First-principles data

With PBEsol ΔSCF on r2SCAN+rVV10 geometries, we obtain for a surface Ge atom (bonded to 3 Ge, and to N of the adsorbate; 0.7 Å below the adsorbate-free surface's top heavy atom; one of 2 alike) beside the adsorbed product of the step N2H4 → NHNH2* + H* (N2H4 dissociates at a bond to H) on pristine p(2×2)-reconstructed Ge(100) with buckled dimers (θ = 0.78 nm⁻²) (remark: a 3p hole stands in for the 3d one; the product may have lower forms) a Ge 3d5/2 binding energy (referenced to the vacuum level of the adsorbate-free surface, calibrated to one measured line) of 34.19 eV and a Ge 3d5/2 binding energy shift relative to the substrate peak of 0.36 eV.